Q: What does HSE give for a Sc substitutional on Sr (Sc(Sr)) (site 3 of 4) in ordered Sr0.7Ca0.3 [C2/m, #12] (14.3% Sc substitution)?
A: The density of states within about 0.4 eV of the Fermi level is 1.067 states/eV per atom.

Task: estimate the HSE result for La2Ni4P3 [I-4m2, #119].
Answer: density of states within about 0.4 eV of the Fermi level 0.199 states/eV per atom

Q: What does HSE12 give for AgMg2Sc3 [P4/mmm, #123]?
A: The density of states within about 0.4 eV of the Fermi level is 0.580 states/eV per atom.

Task: estimate the HSE result for NbMoSi2C4 [P3m1].
Answer: density of states within about 0.4 eV of the Fermi level 0.330 states/eV per atom

Q: What does LAK give for Al2Ba3O9Sn [P-3m1, #164]?
A: The density of states within about 0.4 eV of the Fermi level is 0.741 states/eV per atom.

Q: What does r²SCAN+rVV10 give for an Ir substitutional on Co (Ir(Co)) (next to 5 Si and 3 V) in Co2Si3V [R3m, #160] (1/8 substitution)?
A: The density of states within about 0.4 eV of the Fermi level is 0.466 states/eV per atom.

Task: estimate the r²SCAN result for YMgZn11 [P1] (close pair).
Answer: density of states within about 0.4 eV of the Fermi level 0.227 states/eV per atom

Task: estimate the DFT-LDA result for Cu4MgSn [F-43m, #216].
Answer: density of states within about 0.4 eV of the Fermi level 0.210 states/eV per atom

Q: What does DFT-LDA give for a C substitutional on Ge (C(Ge)) (site 4 of 8) in ordered Sn0.1Ge0.8Si0.1 [R3m, #160] (1/24 substitution)?
A: The density of states within about 0.4 eV of the Fermi level is 0.096 states/eV per atom.

Task: estimate the GGA-PBEsol result for a Zn substitutional on Al (Zn(Al)) (next to 8 Al and 4 Rh) in Al5Rh2 [P63/mmc, #194] (1/20 substitution).
Answer: density of states within about 0.4 eV of the Fermi level 0.248 states/eV per atom

Task: estimate the DFT-LDA result for AlCo2Cu2 [R-3m, #166].
Answer: density of states within about 0.4 eV of the Fermi level 0.958 states/eV per atom

Task: estimate the MVS result for a neutral vacant Pt site (Va(Pt)) (site 2 of 4) in Pt9Sc2Zn [P4/mmm, #123] (calculated in a cell of 24 atoms).
Answer: density of states within about 0.4 eV of the Fermi level 0.603 states/eV per atom

Task: estimate the HSE result for Au9Mg2Mn [P4/mmm, #123] (remark: doubtful).
Answer: density of states within about 0.4 eV of the Fermi level 0.235 states/eV per atom

Q: What does GGA-PBEsol give for Ru4Sn6Y [I-42m, #121]?
A: The density of states within about 0.4 eV of the Fermi level is 0.579 states/eV per atom.

Q: What does mBEEF give for a Nb substitutional on Al (Nb(Al)) in B2 iron monoaluminide (1/16 substitution) (remark: doubtful: the cells may be in different spin or electronic states, so their differences needn't come from the stated change)?
A: The density of states within about 0.4 eV of the Fermi level is 0.510 states/eV per atom, the spin polarisation near the Fermi level is -58.44 %, the net spin moment of the cell is 10.79 μB and the largest spin moment on one atom is 1.518 μB.

Task: estimate the r²SCAN result for BiO2Y2 [I4/mmm, #139].
Answer: density of states within about 0.4 eV of the Fermi level 0.120 states/eV per atom